DFT results

When MgHgZn3S5 [R3m] is calculated with rSCAN, the harmonic mean of the directional hole effective masses is 0.557 m0.
We ran PBE on Ba$_4$PbSn$_5$O$_{15}$ [P4/mmm] (biaxially strained by -1% in the (001) plane) and found that its harmonic mean of the directional hole effective masses is 1.534 m0, its E$_{strain}$ is 2.845 meV/atom and its average in-plane stress (tensile positive) is -2.944 GPa.
We ran PBE on Li$_{16}$Nb$_2$N$_8$O [R$\bar{3}$] (biaxially strained by -0.8% in the (0001) plane) (remark: doubtful) and found that its harmonic mean of the directional hole effective masses is 2.961 m0.
We ran PBE on Sn4CdS3Te2 [R3m] and found that its harmonic mean of the directional hole effective masses is 0.344 m0.
We ran PBEsol on SrMgOS [R3m] (external pressure of 16 GPa) and found that its harmonic mean of the directional hole effective masses is 0.605 m0.
We ran mBJ on AlGaS$_3$ [R3c] and found that its harmonic mean of the directional hole effective masses is 0.749 m0.
We ran PBE on Li2TaNbO6 [R-3] (at 9 GPa) (remark: doubtful) and found that its harmonic mean of the directional hole effective masses is 1.614 m0.
We ran rSCAN on LiCaHGeO$_4$ [P2$_1$] (cell parameters taken from LiCaHSiO$_4$) and found that its harmonic mean of the directional hole effective masses is 1.753 m0.